Calculated properties

crystal; symmetry; functional; density of states within about 0.4 eV of the Fermi level [states/eV per atom]
VMoS4; P-1; r²SCAN+rVV10; 0.484